| formula | space group | case | theory | distance from V to its nearest atom (in the bulk, charge +1) [Å] | Löwdin charge of V (in the bulk, charge +1) [e] | Hirshfeld moment of V (in the bulk, charge +1) [μB] |
|---|---|---|---|---|---|---|
| Si | Fd-3m | interstitial V at the 30° Shockley partial, Burgers vector 1/6⟨112⟩, line along ⟨110⟩, glide plane (111), core structure: glide set, with its core atoms paired along the line, one defect per 15.4 Å of line | r²SCAN | 2.47 | 0.61 | 2.41 |